Computed values

| crystal | functional | d(Pd-C) to the leaving ligand in the reactant [angstrom] | total Wiberg-Mayer bond order to the leaving ligand | relaxed force constant of the breaking bond [N/m] | QTAIM charge of the leaving ligand in the reactant [e] | non-ZPE-corrected dissociation energy to fragments in their unrelaxed geometries [kJ/mol] |
|---|---|---|---|---|---|---|
| gas-phase reaction PdMe2(PMe3)2 → PdMe(PMe3)2 + Me | PBE0-D3(BJ) | 2.091 | 0.55 | 180 | -0.30 | 290 |